{"formula": "ThCr2Si2-type LaCo2Si2", "xc": "r2SCAN", "density of states within about 0.4 eV of the Fermi energy [states/eV per atom]": 0.669}
{"formula": "HfTiPd2Ni2Al2", "sg": "Pmn21", "case": "+1% biaxial strain in the (001) plane", "xc": "r2SCAN", "density of states within about 0.4 eV of the Fermi energy [states/eV per atom]": 0.645, "E_strained − E_unstrained [meV per atom]": 1.181, "avg. in-plane stress (+ = tension) [GPa]": 1.633}